Simulation summary

formula & space group & theory & volume [Å³ per atom] \\
\hline
Mg2Zn3 & R-3m & r²SCAN & 16.6 \\